First-principles data

G0W0@r²SCAN gives TiNbSbO6 in P-1 (start: r²SCAN) a minimum direct band gap Eg (G0W0 on r2SCAN) of 3.95 eV and an Eg,dir − Eg (G0W0 on r2SCAN) of 0.00 eV.
r²SCAN+rVV10 predicts that a (210)-oriented surface of Heusler Fe2VAl (treated as non-magnetic) has an E_surf of 3.97 J m-2.
r²SCAN+rVV10 predicts that Ti6O in P-31m has an elongation of the Wulff shape of 1.04, a flatness of the equilibrium crystal habit of 1, a Wulff area fraction of the main facet family of 32 %, a surface energy weighted by Wulff facet area fractions of 2.362 J m-2, a nanoparticle formation energy (size 5 nm) of -0.613 eV atom⁻¹ and a particle sphericity from the Wulff construction of 0.95.
r²SCAN+DMFT at 600 K with a fixed double counting gives LaCoNi4 in Cmmm (double counting: fixed, kelvin: 600) a share of the density of states projected onto magnetic ions at the poorer gap edge in dynamical mean-field theory (0 if there is no gap or a wide band sets it) of 0.00 %.